First-principles data

According to PBE, BaPbVI6 (R3) has a calculated minimum direct band gap of 1.35 eV.